DFT results

crystal, symmetry, system, functional, remark, result
tetragonal LaRhPb3, "I4mm, tetragonal", -, HSE06, -, density of states within about 0.2 eV of the Fermi level 0.296 states/eV per atom
Heusler Co2FeSi, -, uniaxial [001] strain of -3.6%, HSE06, -, lowest optical phonon at the zone centre (negative if imaginary) 254.7 cm⁻¹
orthorhombic MgRuGa, "Pmmm, orthorhombic", -, SevenNet-l3i5 (machine-learned potential), -, shear modulus (Hill average) 32.70 GPa; Young's modulus (Hill average) 87.89 GPa; Poisson's ratio (Hill average) 0.344; longitudinal speed of sound in a polycrystal 4.994 km/s; transverse speed of sound in a polycrystal 2.437 km/s; elastic Debye temperature 302.2 K
monoclinic Al2B2AsBi3, "C2, monoclinic", -, AM05, doubtful: it includes the strain energy of another functional's geometry, formation energy 0.43 eV per atom